First-principles data

## alpha-PbO2-type manganese(II) fluoride
r²SCAN+U results
nearest neighbours (Mn–F): 2.08 Å

## hexagonal LaHfNi4Al2 [P-6m2]
r2SCAN results
plasma frequency: 3.81 eV
rms Fermi velocity: 3.44 ×10⁵ m/s
resistivity times mean free path: 13.9 ×10⁻¹⁶ Ω m²
lowest plasma frequency: 2.18 eV
highest plasma frequency: 4.41 eV
resistivity times mean free path along best axis: 10.5 ×10⁻¹⁶ Ω m²

## Pt7InSi2 [I4/mmm]
r2SCAN results
shear modulus: 69.4 GPa
Young's modulus: 189 GPa
Poisson ratio: 0.36
density: 16.2 g/cm³
hydrostatic bulk modulus: 223 GPa
universal anisotropy index: 0.66

## orthorhombic mercury(II) bromide iodide (HgIBr) [Cmc2_1]
r²SCAN+rVV10 results
formation energy: -0.43 eV/atom